Computed values

We ran HSE06-D3(BJ)//r²SCAN+rVV10 with a CCSD(T) cluster correction on the etch step (*O)3Si(OH) + H2O(g) → (*O)2Si(OH)2 + *OH (H2O breaking the Si-O back bond) on low quartz SiO2(10-10) with 7.6 vicinal silanols per square nanometre (computational cell spanning 1.31 nm² in the surface plane) (remark: not checked against measurements) and found that its reactant adsorption energy (negative if bound) is -0.62 eV and its reaction energy ΔEr (product relative to isolated reactants) is 0.20 eV.